Calculated properties

formula; symmetry; method; result
NaPt3O6; Cmmm; r²SCAN; volume 11.6 Å3/atom
ZrCaGeO5; P-1; r²SCAN; "ρ 4.43 g/cm³; ΔE vs. competing phases 10 meV atom⁻¹; E_coh 6.21 eV/atom"
PtSiSb; Pbca; r²SCAN; "ρ 9.79 g/cm³; ΔE vs. competing phases -23 meV atom⁻¹; E_coh 4.82 eV/atom"
MnFe2Co3; P-3m1; r²SCAN; calculated energy band gap 0.00 eV